DFT results

PbHSeBr [P63mc, no. 186] | r2SCANh | calculated band gap: 3.36 eV
Co4AgRu5 [P4/mmm, no. 123], uniaxially strained by -2% along [100] | DFT-PBEsol (remark: doubtful) | largest atomic spin magnetic moment: 0.807 Bohr magnetons
chalcopyrite copper gallium sulfide | DFT-HSE06 | calculated direct gap Eg,dir: 2.201 eV | hole effective mass (harmonic mean over directions): 0.505 m0; vs experiment: band gap = 2.4 eV (chalcopyrite, 300 K), hole mass = 0.69 m_e (chalcopyrite)
Pd7AlGe2 [I4/mmm] | PET-OMat-S (machine-learned potential) | E_form: -0.55 eV/atom
C2HgN2O2 [Cmce, no. 64], under an applied pressure of 1.5 GPa | HSE06+BSE | binding energy E_bind of the lowest momentum-direct exciton: 1.483 eV | n(589 nm) with excitonic effects: 1.964
RbLiTeBr4Cl2 [C2, no. 5] | DFT-r2SCAN | modulus of rigidity (Hill average): 4.93 GPa | polycrystalline Young's modulus (Hill): 13.08 GPa | Poisson's ratio from the Hill-averaged bulk and shear moduli: 0.326 | polycrystalline longitudinal elastic wave velocity vl: 2.415 km s⁻¹ | vt (polycrystal): 1.227 km s⁻¹
ordered Ti2Te2.5S0.5 [C2/m, no. 12] | PET-MAD-S 1.6 (machine-learned potential) | K0: 49 GPa
C10H8Br2Cl2N2Pd [P-1], at 1 GPa | HSE06+D3(BJ) | lowest zone-center optical phonon frequency (negative if imaginary): 46.45 cm-1
HfTa3C2 [C2/m, no. 12] | DFT-r2SCAN | E_form: -0.72 eV/atom
MgC2 [P42/mnm], -1.5% biaxial strain in the (100) plane | PET-OMat-S (machine-learned potential) | energy relative to the unstrained structure: 1.059 meV per atom | mean in-plane normal stress in the tension-positive convention: -0.882 GPa
SrPbH2O2ClBr [P3m1, no. 156] | DFT-r2SCAN | volume: 19.5 A^3/atom
C18H10Cl2 [P-1, no. 2], under an applied pressure of 1 GPa | rVV10 (remark: doubtful: the cell isn't fully relaxed) | hole effective mass (harmonic mean over directions): 2.702 m0
V7Ru [I4/mmm, no. 139] | DFT-r2SCAN | DOS within ~0.2 eV of EF: 1.085 states/eV per atom
AuS2Cl [C2221, no. 20], uniaxially strained by +1% along [100] | r2SCAN+D3(BJ) | volume: 24.3 A^3/atom
Cs2KCoC6N6 [Fm-3m, no. 225] | DFT-r2SCAN | volume: 23.7 A^3/atom
Ga3AlPAs3 [P3m1, no. 156] | BEEF-vdW | calculated direct gap Eg,dir: 0.653 eV